DFT results

## gallium hafnium tantalum nitride (GaHfTa₂N₂) in P6₃/mmc
r2SCAN meta-GGA results
states at the Fermi level per eV per atom of its element (Ga 4s): 0.059
states at the Fermi level per eV per atom of its element (Ga 4p): 0.18
states at the Fermi level per eV per atom of its element (Hf 5d): 0.32
states at the Fermi level per eV per atom of its element (Ta 5d): 0.75
states at the Fermi level per eV per atom of its element (N 2p): 0.13

## Ti-Nb-Mo compound Ti₂Nb₈Mo in C2/m
r2SCAN meta-GGA results
states at the Fermi level per eV per atom of its element (Ti 3d): 1.62
states at the Fermi level per eV per atom of its element (Nb 4d): 0.97
states at the Fermi level per eV per atom of its element (Mo 4d): 0.55

## Mn-Al compound Mn₃Al in Fm3̄m
r2SCAN meta-GGA results
states at the Fermi level per eV per atom of its element (Mn 3d): 0.69
states at the Fermi level per eV per atom of its element (Al 3p): 0.39

## As₂BiLa₄P in P2/m
r2SCAN+rVV10 results
states at the Fermi level per eV per atom of its element (La 5d): 0.033
states at the Fermi level per eV per atom of its element (La 4f): 0.009
states at the Fermi level per eV per atom of its element (Bi 6s): 0.00
states at the Fermi level per eV per atom of its element (Bi 6p): 0.063
states at the Fermi level per eV per atom of its element (As 4s): 0.00
states at the Fermi level per eV per atom of its element (As 4p): 0.031

## Sc-Co-Pt compound Sc₈CoPt₂ in C2/m
r2SCAN meta-GGA results
states at the Fermi level per eV per atom of its element (Sc 3d): 0.78
states at the Fermi level per eV per atom of its element (Co 3d): 0.20
states at the Fermi level per eV per atom of its element (Pt 5d): 0.12

## Ag-Zn-In compound Ag₃Zn₄In in Pmma
r2SCAN meta-GGA results
states at the Fermi level per eV per atom of its element (Ag 4d): 0.042
states at the Fermi level per eV per atom of its element (Zn 3d): 0.006
states at the Fermi level per eV per atom of its element (In 5s): 0.066
states at the Fermi level per eV per atom of its element (In 5p): 0.42

## Ba-Mg-Ag-In compound BaMg₂Ag₂In₂ in R3̄m
r2SCAN meta-GGA results
states at the Fermi level per eV per atom of its element (Ba 5d): 0.38
states at the Fermi level per eV per atom of its element (Ag 4d): 0.042
states at the Fermi level per eV per atom of its element (In 5s): 0.032
states at the Fermi level per eV per atom of its element (In 5p): 0.74

## cubic GaSe₈V₄
r2SCAN meta-GGA results
states at the Fermi level per eV per atom of its element (Ga 4s): 0.002
states at the Fermi level per eV per atom of its element (Ga 4p): 0.006
states at the Fermi level per eV per atom of its element (V 3d): 0.16
states at the Fermi level per eV per atom of its element (Se 4p): 0.014

## Ba3Ga4Ge4 in C2/m
r2SCAN meta-GGA results
states at the Fermi level per eV per atom of its element (Ba 5d): 0.33
states at the Fermi level per eV per atom of its element (Ga 4s): 0.058
states at the Fermi level per eV per atom of its element (Ga 4p): 0.20
states at the Fermi level per eV per atom of its element (Ge 4s): 0.020
states at the Fermi level per eV per atom of its element (Ge 4p): 0.16

## Rh-Ir-Pt compound Rh₄Ir₄Pt₅ in I4/m
r2SCAN meta-GGA results
states at the Fermi level per eV per atom of its element (Rh 4d): 1.48
states at the Fermi level per eV per atom of its element (Ir 5d): 1.08
states at the Fermi level per eV per atom of its element (Pt 5d): 1.03

## Sc5InSi2 in I4/mcm
r2SCAN meta-GGA results
states at the Fermi level per eV per atom of its element (Sc 3d): 0.91
states at the Fermi level per eV per atom of its element (In 5s): 0.008
states at the Fermi level per eV per atom of its element (In 5p): 0.099
states at the Fermi level per eV per atom of its element (Si 3p): 0.10

## Ca-Pd-Zn compound CaPd₂Zn in R3̄m
r2SCAN meta-GGA results
states at the Fermi level per eV per atom of its element (Ca 3d): 0.27
states at the Fermi level per eV per atom of its element (Pd 4d): 0.15
states at the Fermi level per eV per atom of its element (Zn 3d): 0.010

## tantalum rhodium silicide (TaRhSi) in Pnma
r2SCAN meta-GGA results
states at the Fermi level per eV per atom of its element (Ta 5d): 0.25
states at the Fermi level per eV per atom of its element (Rh 4d): 0.19
states at the Fermi level per eV per atom of its element (Si 3p): 0.042

## AsSbTiZr in P6̄m2
r2SCAN meta-GGA results
states at the Fermi level per eV per atom of its element (Zr 4d): 0.47
states at the Fermi level per eV per atom of its element (Ti 3d): 0.84
states at the Fermi level per eV per atom of its element (Sb 5s): 0.005
states at the Fermi level per eV per atom of its element (Sb 5p): 0.042
states at the Fermi level per eV per atom of its element (As 4s): 0.001
states at the Fermi level per eV per atom of its element (As 4p): 0.025

## Zr2Ni2Rh4B in I4/mmm
r2SCAN meta-GGA results
states at the Fermi level per eV per atom of its element (Zr 4d): 0.10
states at the Fermi level per eV per atom of its element (Ni 3d): 0.97
states at the Fermi level per eV per atom of its element (Rh 4d): 0.61
states at the Fermi level per eV per atom of its element (B 2p): 0.083

## calcium rhodium tin silicide (CaRh₃SnSi) in P6̄m2
r2SCAN meta-GGA results
states at the Fermi level per eV per atom of its element (Ca 3d): 0.11
states at the Fermi level per eV per atom of its element (Rh 4d): 0.35
states at the Fermi level per eV per atom of its element (Sn 5s): 0.022
states at the Fermi level per eV per atom of its element (Sn 5p): 0.24
states at the Fermi level per eV per atom of its element (Si 3p): 0.20

## Pa3Cu2Si4 in C2/m
r2SCAN meta-GGA results
states at the Fermi level per eV per atom of its element (Pa 6d): 0.42
states at the Fermi level per eV per atom of its element (Pa 5f): 1.74
states at the Fermi level per eV per atom of its element (Cu 3d): 0.092
states at the Fermi level per eV per atom of its element (Si 3p): 0.10

## HfPd2Au2 in C2/m
r2SCAN meta-GGA results
states at the Fermi level per eV per atom of its element (Hf 5d): 0.81
states at the Fermi level per eV per atom of its element (Pd 4d): 0.18
states at the Fermi level per eV per atom of its element (Au 5d): 0.071

## Ba-Zn-Ga compound Ba₆Zn₅Ga in Cmmm
r2SCAN meta-GGA results
states at the Fermi level per eV per atom of its element (Ba 5d): 0.75
states at the Fermi level per eV per atom of its element (Zn 3d): 0.004
states at the Fermi level per eV per atom of its element (Ga 4s): 0.044
states at the Fermi level per eV per atom of its element (Ga 4p): 0.84

## La-Nb-Ru compound LaNbRu in P4/nmm
r2SCAN meta-GGA results
states at the Fermi level per eV per atom of its element (La 5d): 1.03
states at the Fermi level per eV per atom of its element (La 4f): 0.11
states at the Fermi level per eV per atom of its element (Nb 4d): 0.93
states at the Fermi level per eV per atom of its element (Ru 4d): 0.43

## Co2NiIr2 in P-1
r2SCAN meta-GGA results
states at the Fermi level per eV per atom of its element (Co 3d): 0.92
states at the Fermi level per eV per atom of its element (Ni 3d): 0.86
states at the Fermi level per eV per atom of its element (Ir 5d): 0.87

## Pd-Pt-Cu compound Pd₃Pt₄Cu₂ in C2/m
r2SCAN meta-GGA results
states at the Fermi level per eV per atom of its element (Pd 4d): 1.35
states at the Fermi level per eV per atom of its element (Pt 5d): 1.40
states at the Fermi level per eV per atom of its element (Cu 3d): 0.41

## Mg-Zn-Ga compound Mg₂ZnGa in P2₁/m
r2SCAN meta-GGA results
states at the Fermi level per eV per atom of its element (Zn 3d): 0.008
states at the Fermi level per eV per atom of its element (Ga 4s): 0.031
states at the Fermi level per eV per atom of its element (Ga 4p): 0.54

## L12 PdCu3 in Pm-3m
r2SCAN meta-GGA results
states at the Fermi level per eV per atom of its element (Pd 4d): 0.17
states at the Fermi level per eV per atom of its element (Cu 3d): 0.17